| formula | space group | method | result |
|---|---|---|---|
| monoclinic KEu(SO$_{4}$)$_{2}$·H$_{2}$O | P2$_{1}$/c | r2SCAN | H 1s PDOS per atom integrated over occupied states 0.3; centre of gravity of the occupied H 1s states with respect to the top of the valence band -6.85 eV; S 3p PDOS per atom integrated over occupied states 1.2; centre of gravity of the occupied S 3p states with respect to the top of the valence band -6.06 eV; O 2p PDOS per atom integrated over occupied states 4.9; centre of gravity of the occupied O 2p states with respect to the top of the valence band -2.89 eV |
| CoZn4 | I4/mmm | r2SCAN | Co 3d PDOS per atom integrated over occupied states 8.0; occupied Co 3d band center relative to the Fermi level -2.24 eV; Zn 3d PDOS per atom integrated over occupied states 10; occupied Zn 3d band center relative to the Fermi level -7.97 eV |
| monoclinic La$_{6}$GeAs$_{3}$Cl$_{2}$ | C2/m | r2SCAN+rVV10 | La 5d PDOS per atom integrated over occupied states 2.0; occupied La 5d band center relative to the Fermi level -2.65 eV; La 4f PDOS per atom integrated over occupied states 0.2; occupied La 4f band center relative to the Fermi level -2.02 eV; Ge 4s PDOS per atom integrated over occupied states 1.3; occupied Ge 4s band center relative to the Fermi level -7.80 eV |
| tetragonal GaAu$_{2}$La$_{2}$ | P4/mbm | r2SCAN | Ga 4s PDOS per atom integrated over occupied states 1.4; occupied Ga 4s band center relative to the Fermi level -5.69 eV; Ga 4p PDOS per atom integrated over occupied states 2.2; occupied Ga 4p band center relative to the Fermi level -1.65 eV |
| triclinic C$_{24}$H$_{12}$Cl$_{4}$N$_{4}$O$_{2}$S$_{8}$ | P-1 | r2SCAN+rVV10 | C 2p PDOS per atom integrated over occupied states 2.5; occupied C 2p band center relative to the Fermi level -6.46 eV; H 1s PDOS per atom integrated over occupied states 0.6; occupied H 1s band center relative to the Fermi level -8.22 eV; O 2p PDOS per atom integrated over occupied states 4.6; occupied O 2p band center relative to the Fermi level -4.57 eV |
| monoclinic SbP$_{2}$O$_{7}$ | P2$_{1}$ | r2SCAN | Sb 5s PDOS per atom integrated over occupied states 1.3; centre of gravity of the occupied Sb 5s states with respect to the top of the valence band -7.79 eV; Sb 5p PDOS per atom integrated over occupied states 1.2; centre of gravity of the occupied Sb 5p states with respect to the top of the valence band -7.99 eV; P 3p PDOS per atom integrated over occupied states 1.0; centre of gravity of the occupied P 3p states with respect to the top of the valence band -7.45 eV |
| NaInGa2I4 | P2/m | r2SCAN+rVV10 | I 5p PDOS per atom integrated over occupied states 5.3; centre of gravity of the occupied I 5p states with respect to the top of the valence band -3.20 eV |
| rhombohedral Li$_{2}$BH$_{6}$N | R-3 | r2SCAN | B 2p PDOS per atom integrated over occupied states 2.9; centre of gravity of the occupied B 2p states with respect to the top of the valence band -2.50 eV; N 2p PDOS per atom integrated over occupied states 4.6; centre of gravity of the occupied N 2p states with respect to the top of the valence band -2.15 eV; H 1s PDOS per atom integrated over occupied states 0.8; centre of gravity of the occupied H 1s states with respect to the top of the valence band -3.87 eV |
| trigonal Au$_{2}$ScRbSb$_{2}$ | P-3m1 | r2SCAN+rVV10 | Sb 5s PDOS per atom integrated over occupied states 1.7; occupied Sb 5s band center relative to the Fermi level -9.65 eV; Sb 5p PDOS per atom integrated over occupied states 4.0; occupied Sb 5p band center relative to the Fermi level -3.01 eV |
| Al4B6O15 | R3 | r2SCAN | Al 3p PDOS per atom integrated over occupied states 0.7; centre of gravity of the occupied Al 3p states with respect to the top of the valence band -4.50 eV; B 2p PDOS per atom integrated over occupied states 1.1; centre of gravity of the occupied B 2p states with respect to the top of the valence band -4.83 eV; O 2p PDOS per atom integrated over occupied states 5.0; centre of gravity of the occupied O 2p states with respect to the top of the valence band -3.12 eV |
| trigonal KInB$_{2}$F$_{8}$ | P-3 | r2SCAN | B 2p PDOS per atom integrated over occupied states 0.8; centre of gravity of the occupied B 2p states with respect to the top of the valence band -6.37 eV; F 2p PDOS per atom integrated over occupied states 5.6; centre of gravity of the occupied F 2p states with respect to the top of the valence band -4.17 eV |
| triclinic C$_{6}$H$_{18}$N$_{8}$O$_{6}$S$_{2}$ | P-1 | r2SCAN+rVV10 | C 2p PDOS per atom integrated over occupied states 1.8; centre of gravity of the occupied C 2p states with respect to the top of the valence band -6.34 eV; H 1s PDOS per atom integrated over occupied states 0.4; centre of gravity of the occupied H 1s states with respect to the top of the valence band -7.85 eV; O 2p PDOS per atom integrated over occupied states 4.8; centre of gravity of the occupied O 2p states with respect to the top of the valence band -3.64 eV |
| monoclinic Sn$_{2}$InBa$_{2}$ | C2/m | r2SCAN | Ba 5p PDOS per atom integrated over occupied states 6.0; occupied Ba 5p band center relative to the Fermi level -14.22 eV; In 5s PDOS per atom integrated over occupied states 1.3; occupied In 5s band center relative to the Fermi level -5.82 eV; In 5p PDOS per atom integrated over occupied states 2.3; occupied In 5p band center relative to the Fermi level -3.06 eV |
| BaCu2Ga2 | I4/mmm | r2SCAN | Ba 5p PDOS per atom integrated over occupied states 6.0; occupied Ba 5p band center relative to the Fermi level -13.70 eV; Cu 3d PDOS per atom integrated over occupied states 9.7; occupied Cu 3d band center relative to the Fermi level -3.33 eV; Ga 4s PDOS per atom integrated over occupied states 1.5; occupied Ga 4s band center relative to the Fermi level -6.16 eV |
| cubic BiBaF$_{7}$ | Pa-3 | r2SCAN | F 2p PDOS per atom integrated over occupied states 5.6; centre of gravity of the occupied F 2p states with respect to the top of the valence band -1.38 eV |
| trigonal TlGeAsO$_{6}$ | P312 | r2SCAN | O 2p PDOS per atom integrated over occupied states 4.9; centre of gravity of the occupied O 2p states with respect to the top of the valence band -2.38 eV |